Computed values

* ZrHfO4 (Pc, monoclinic), pair made of a tantalum dopant on a hafnium site and a strontium dopant on a hafnium site, polar orthorhombic phase, Hf and Zr in alternate (001) planes, charge 0, spin 1/2, about C1 symmetry, nucleus: Sr with 8 O at 2.32 to 3.05 Å, part of the defect, 2.33 Å from the atom with the most spin: r²SCAN on HSE06 geometries (remark: this charge is never the stable one; the sign means little, as η is near 1) quadrupole coupling eQVzz/h of ⁸⁷Sr -40.9 MHz